We ran DFT (PBEsol) on an Y2CuGe6(010) slab (Amm2) (6.0 Å film) and found that its E_vac − EF is 4.26 eV.

When a Sc4ZnC2Bi(11-20) slab (P-6m2) (6.7 Å film) is calculated with r²SCAN+rVV10, the E_vac − EF is 3.07 eV.

We ran hybrid DFT (HSE06) on a SrPd2Sb(100) slab (Pnma) (3.9 Å film) and found that its E_vac − EF is 3.31 eV.

We ran DFT (r2SCAN) on a LaRhAl2(001) slab (Cmcm) (10.9 Å film) and found that its E_vac − EF is 3.92 eV.

When a ZrCoPt2(100) slab (I4/mmm) (3.9 Å film) is calculated with DFT (r2SCAN), the E_vac − EF is 4.49 eV.

We ran r²SCAN+SOC on a SrLaIn(10-10) slab (P63/mmc) (9.7 Å film) and found that its E_vac − EF is 3.18 eV.

We ran DFT (PBEsol) on the (100) surface of SrIrCoB2 (I-4m2) (7.5 Å film) and found that its E_vac − EF is 4.09 eV.

We ran DFT (LDA) on an Ir3Zn(11-20) slab (P-6m2) (4.1 Å film) and found that its E_vac − EF is 4.73 eV.